Within PET-OMAD-S (machine-learned potential), orthorhombic Cs2PdSe2 (space group Immm) is found to have a cell volume per atom of 31.1 Å^3/atom.

Within r²SCAN+D3(BJ)-ATM, tetragonal TaPt3Zn2 (space group P4/mmm) is found to have a calculated band gap of 0.00 eV.

tetragonal Na3AsSe4 (space group I-42m) (at the lattice parameters of Na3SbSe4) was studied in GGA-PBEsol (remark: without LO-TO splitting), where its highest optical phonon frequency at Γ equals 276 cm⁻¹.

Within r²SCAN, rutile SnO2 (space group P42/mnm) (-4.5% uniaxial strain along [110], other dimensions held) is found to have a strain energy of 37.45 meV per atom and a σ (uniaxial, tension positive) of -22.55 GPa.

monoclinic Y4Hf3ZrSb4 (space group C2/m) was studied in r²SCAN, where its average bond length from Zr to its 8 closest atoms equals 3.037 Å and its average bond length from Hf to its 8 closest atoms equals 3.030 Å.

Within GGA-PBEsol, trigonal BaCaAu2P2 (space group P-3m1) is found to have a C44 of 34.22 GPa, a ν (Hill average) of 0.271, a longitudinal wave speed cL in a polycrystal of 3.972 km/s, a S-wave velocity of the polycrystalline material of 2.225 km/s and a Debye temperature ΘD from the average sound velocity of 261.8 K.

Within GGA-PBEsol, Sc2Te3 (space group R-3c) (remark: without LO-TO splitting) is found to have a highest optical phonon frequency at Γ of 267 cm⁻¹.

triclinic BaPb3Ga4O10 (space group P1) was studied in r²SCAN, where its cell volume per atom equals 15.4 Å^3/atom.